DFT results

fluorine-terminated m-HfO₂(-111) with a F surface density of 18.3 nm⁻², top Hf atom (originally bonded to already come out onto the surface, 6.3 Å from its site, and has 6 F) carrying 2 Me2amd (the surface has 2 F fewer; Me2amd = N,N'-dimethylacetamidinate), on a reconstructed surface, cell area 1.31 nm² | r2SCAN+rVV10 (remark: includes a rearrangement of the surface; the surface has many rebuilt forms, and lower ones may exist; the surface is metastable, as it has a lower form) | Bader charge of the Hf atom: 2.70 e | total Bader charge on the ligands: -0.98 e | displacement of the Hf atom away from the surface: -0.10 Å | length of the shortest bond between Hf and a surface atom: 2.10 Å | residual coordination number of the Hf atom to the surface: 3
surface-chlorinated monoclinic HfO₂(-111) (Cl coverage: 9.2 atoms/nm²), top Hf atom (originally bonded to 4 O and 3 Cl) carrying 4 H (the surface has 4 Cl fewer), periodic surface cell, 1.31 nm² in area | r2SCAN+rVV10 (remark: includes the strain of a crowded layer) | Bader charge of the Hf atom: 2.46 e | total Bader charge on the ligands: -2.40 e | displacement of the Hf atom away from the surface: -0.13 Å | length of the shortest bond between Hf and a surface atom: 1.97 Å | residual coordination number of the Hf atom to the surface: 3
rhombohedral ordered PbZr₀.₅Ti₀.₅O₃ [R3m], Hf_Pb defect, Wyckoff 3a site, 9-fold coordinated by O, mean neighbour distance 2.77 Å | DFT-r2SCAN | Bader charge on Hf for defect charge state q = +2: 2.67 e
monoclinic ordered In₀.₁₂₅Al₀.₈₇₅N [Cm], Hf_Al defect, ordered alloy, Wyckoff position 4b, coordinated by 4 N at an average distance of 1.89 Å | DFT-r2SCAN | Bader charge on Hf for defect charge state q = +1: 2.33 e